interstitial O near the interface of SiO2 on Si0.5Ge0.5(001) strained to Si, 1.7 Å into the Si0.5Ge0.5 from interface 1, bonded to 2 Si at charge 0, bonded to 3 Si at charge -2 by HISS (remark: one site in one model; a metastable level in HSE06; its depth differs with its charge; the same calculation in HSE06 missed its lab check) -> trap energy ET − EV for the -1/-2 transition, with respect to the Si0.5Ge0.5 valence band 0.76 eV